{"compound": "amorphous indium-zinc oxide (1:5 In:Zn)", "system": "metal atom (of those within 4 Å) whose 1s level changes most at interstitial H (charge +1)", "method": "HSE06 ΔSCF on r2SCAN geometries", "remark": "not checked against measurements; a learned potential made the glass; some sites include a lasting rearrangement of the glass", "scatter (1σ) of the core-level Zn 2p binding-energy shift (over 25 sites where that is Zn) [eV]": 0.32}